1. TiCu2Al in Fm-3m, +3% uniaxial strain along [110]: vdW-DF2 minimum optical phonon frequency ω_min at the Γ point (imaginary modes negative) 124.7 1/cm
2. orthorhombic Ga₂AlBP₄ in Amm2, -1.5% strain applied along the [010] axis: r2SCAN minimum optical phonon frequency ω_min at the Γ point (imaginary modes negative) 88.23 1/cm
3. rhombohedral CsInBr₂ in R3̄m, (0001) biaxial strain, ε = +2.25%: r2SCAN minimum optical phonon frequency ω_min at the Γ point (imaginary modes negative) 16.02 1/cm, average ε∞ 3.420, orientationally averaged refractive index in the long-wavelength limit 1.849, linear birefringence (e-ray index minus o-ray index) -0.113
4. Sc6GaN7 in Immm: MACE-MPA-0 (machine-learned potential) minimum optical phonon frequency ω_min at the Γ point (imaginary modes negative) -57.61 1/cm